DFT-PBE gives Ga₄InN₅ (R3m, no. 160) (strained +1.5% in shear between [112̄0] and [11̄00]) a m_e* of 0.09 m0.
DFT (LDA) gives Se (R-3) (remark: doubtful: it includes the strain energy of another functional's geometry) a total energy with respect to the P21/c structure of -25.28 meV atom⁻¹.
DFT-PBEsol predicts that SnNiCo₂ (Fm3̄m, no. 225) has a net spin moment of 0.6 μB/atom.
DFT-PBE predicts that Cd₂MgS₃ (P6₃mc, no. 186) (under biaxial strain of -2% in the (101̄0) plane) has an E_strain of 5.270 meV atom⁻¹ and a mean in-plane stress (negative in compression) of -1.555 GPa.
MACE-MPA-0 (machine-learned potential) gives Co2Pd3Si10 (I4/mmm) (-1.6% biaxial strain in the (001) plane) an E_strain of 2.261 meV atom⁻¹ and a mean in-plane stress (negative in compression) of -1.536 GPa.
When SnFe3 (D0_19, P63/mmc) is measured, the ordered moment is 2.27 μB (for Fe, 77 K). DFT-PBEsol predicts that SnFe₃ (Fm3̄m, no. 225) has a D(E) averaged from about 0.2 eV below to about 0.2 eV above E_F of 0.845 states/eV per atom, a ⟨v_F⟩ of 3.368 10⁵ m/s, a spin polarization around the Fermi energy of -33.91 % and a largest atomic spin magnetic moment of 2.555 μB.
revPBE+D3(BJ) predicts that Al₃PAs₂ (P3m1, no. 156) has a formation energy per atom of -0.4 eV per atom.
DFT-PBE gives Ni₂GeSi (P2₁/m, no. 11) a shortest Ni–neighbor distance in the first coordination shell of 2.286 Å and a first-shell Ni bond distance (max.) of 2.881 Å.
DFT-PBE predicts that Nb₃Zr₃C₂N₄ (P4mm, no. 99) (under biaxial strain of +1.5% in the (001) plane) has a D(E) averaged from about 0.4 eV below to about 0.4 eV above E_F of 0.377 states/eV per atom and a mean in-plane stress (negative in compression) of 9.118 GPa.
DFT (LDA) predicts that Cs2MnTe2 (Ibam) has a net spin moment of 1.0 μB/atom.
hybrid DFT (HSE06) predicts that Pb2SnTiO6 (P4/mmm) (at 12 GPa) has a theoretical lowest direct band-gap energy E_dir of 2.971 eV.
DFT (r2SCAN) predicts that EuBi3 (P4/mmm) (-0.75% biaxial strain in the (001) plane) has a net spin moment of 0.0 μB/atom.